DFT results

crystal & space group & case & functional & remark & result & measured \\
\hline
Te2GeO6 & P21/c & F substituting for O (site 1 of 3), 8.33% F & GGA-PBEsol & doubtful & maximum atom-resolved spin moment 0.120 μB & - \\
Cu$_{2}$MoTi & Pmn2$_{1}$ & (010) surface, 9.6 Å film & GGA-PBE & - & surface energy 1.28 J/m2 & - \\
In$_{3}$P$_{2}$As & P3m1 & neutral vacant In site (VIn) (site 6 of 6), 36-atom cell, from the pure elements & PET-OMAD-S (machine-learned potential) & - & E$_{f}$ 3.87 eV & - \\
VLiCs$_{2}$S$_{4}$ & Fddd & (100) surface, 5.8 Å film & GGA-PBEsol & - & electron affinity (EA) 3.62 eV & - \\
BiSb$_{3}$S$_{2}$Te$_{4}$ & Cm & substitutional P impurity at the S site (PS) (next to 3 Bi), 1 in 6 & SevenNet-0+D3(BJ) (machine-learned potential) & - & energy of substitution 1.22 eV & - \\
B$_{4}$P$_{3}$N & P$\bar{4}$3m & - & GGA-PBE & - & density 3.052 g/cc; average nearest-neighbor distance 1.796 Å; lattice parameter along the a axis 4.339 Å; average distance from N to its 4 nearest neighbors 1.708 Å; average distance from P to its 4 nearest neighbors 1.943 Å & - \\
Ni$_{3}$Pd$_{3}$FeMn & Pmmm & - & r2SCAN meta-GGA & - & density of states N(E) averaged over approximately E$_{F}$ ± 0.4 eV 0.537 states/eV per atom; near-E$_{F}$ spin polarization -46.95 %; maximum atom-resolved spin moment 3.990 μB & - \\
In$_{2}$O$_{3}$ (diindium trioxide) & - & thin film exposing the (0001) face, about 10 Å thick, with Y for the outermost In & revTPSS & - & ionisation energy 3.63 eV & - \\
TiZrSi$_{2}$ & Pmn2$_{1}$ & (010) surface, 13.4 Å film & DFT-LDA & doubtful: it includes the strain energy of another functional's geometry & surface energy 2.79 J/m2 & - \\
FeMnTe$_{2}$ & P$\bar{3}$m1 & (11$\bar{2}$0) surface, 8.3 Å film & RPBE & - & density of states N(E) averaged over approximately E$_{F}$ ± 0.2 eV 0.998 states/eV per atom; near-E$_{F}$ spin polarization -28.86 %; maximum atom-resolved spin moment 3.843 μB & - \\
Ge$_{2}$BiSb$_{3}$Te$_{8}$ & Cm & 2D sheet, 2 layers & GGA-PBEsol & doubtful & work function φ 4.30 eV & - \\
CoAl6 & Immm & (010) surface, 5.6 Å film & GGA-PBE & - & surface energy 1.21 J/m2 & - \\
PtPBr & P3m1 & Ge substituting for P, 1 in 9 & r²SCAN+D3(BJ) & - & density of states N(E) averaged over approximately E$_{F}$ ± 0.4 eV 0.168 states/eV per atom & - \\
hexagonal-diamond germanium & P6$_{3}$/mmc & (10$\bar{1}$0) surface, 3.5 Å film, hydrogen-capped & GGA-PBEsol & - & electron affinity (EA) 3.40 eV & - \\
Hf2TiC3 & Immm & (001) surface, 14.3 Å film & GGA-PBE & - & work function φ 3.39 eV & - \\
Li$_{4}$NF & I4$_{1}$/a & (001) surface, 4.9 Å film & GGA-PBEsol & - & ionisation energy 2.54 eV & - \\
InCuNi$_{2}$Sb & P3m1 & - & GGA-PBEsol & - & lattice parameter along the a axis 4.155 Å; c 5.209 Å & - \\
zinc-blende GaP & F-43m & - & GGA-PBE & - & Voigt–Reuss–Hill shear modulus 49.13 GPa; Hill-averaged Young's modulus 122.1 GPa; C11 125.3 GPa; C12 55.90 GPa; C44 62.02 GPa; ν$_{VRH}$ 0.242 & shear modulus = 56 GPa (polycrystal, 298 K), Young's modulus = 140 GPa, C11 = 141.2 GPa (zincblende, single crystal, 300 K, n-type, 1-8e16 cm-3), C12 = 62.5 GPa (cubic, single crystal), C44 = 70.47 GPa (zincblende, single crystal, 300 K, n-type, 1-8e16 cm-3), Poisson's ratio = 0.305 (298 K) \\
NbWMoSi6 & Fmm2 & (100) surface, 9.1 Å film & GGA-PBEsol & - & work function φ 4.20 eV & - \\
WZ indium monoarsenide & - & (10$\bar{1}$0) surface, 14.9 Å film & GGA-PBE & - & ionisation energy 4.81 eV & InAs (F-43m): ionisation energy = 5.31 eV (photothreshold) \\
B2 AlPt & - & (110) surface, 15.3 Å film & GGA-PBE & - & average nearest-neighbor distance 2.625 Å; extent of the slab's atomic coordinates along the surface normal 13.19 Å; smallest interatomic separation 2.545 Å & - \\
TiHfSi$_{2}$ & P2$_{1}$/m & (010) surface, 7.4 Å film & WC & - & work function φ 3.58 eV & - \\
HfZrO$_{4}$ & P$\bar{4}$m2 & - & PBE0@PBE & - & calculated widest band gap in the vicinity of the Fermi level 6.993 eV; calculated occupied-unoccupied gap 6.993 eV & - \\
Zr$_{2}$HfN$_{3}$ & I4/mmm & (110) surface, 9.2 Å film & GGA-PBE & - & work function φ 2.15 eV & - \\
t-zirconium(IV) oxide & - & neutral vacant Zr site (VZr), 24-atom cell, Zr-rich & PET-OMat-S (machine-learned potential) & - & E$_{f}$ 16.16 eV & - \\
SnHfS$_{2}$Se$_{2}$ & P2/m & 2D sheet, 1 layer & PET-OMAD-S+D3(BJ) (machine-learned potential) & - & heat of formation -0.79 eV per atom & - \\
hexagonal NiCoP & - & - & GGA-PBE & doubtful & density of states N(E) averaged over approximately E$_{F}$ ± 0.4 eV 0.580 states/eV per atom & - \\
wurtzite aluminum monophosphide & - & (10$\bar{1}$0) surface, 10.1 Å film & HSE06 hybrid DFT & - & ionisation energy 6.18 eV & - \\
ZrSi$_{2}$ (zirconium disilicide) & Fddd & neutral vacant Zr site (VZr), 36-atom cell, Si-rich & r2SCAN meta-GGA & - & E$_{f}$ 3.18 eV & - \\
TiMoTe4 & P-6m2 & As substituting for Te (next to 3 Ti), 1 in 16 & rev-vdW-DF2 & - & energy of substitution 0.80 eV & - \\
SnMn$_{3}$ & - & thin film exposing the (0001) face, about 8 Å thick, with Ti for the outermost Mn & vdW-DF-C09 & doubtful & net spin moment 0.46 μB/atom & - \\
Al$_{4}$PAs$_{2}$Sb & P3m1 & neutral vacant As site (VAs) (site 1 of 2), 32-atom cell & HSE06+D3(BJ) & doubtful & total magnetic moment per cell 0.500 μB; maximum atom-resolved spin moment 0.058 μB & - \\